According to r2SCAN meta-GGA, tetragonal SrMg4Pt2 (No. 136) has a states at the Fermi level of 0.40 per eV per atom.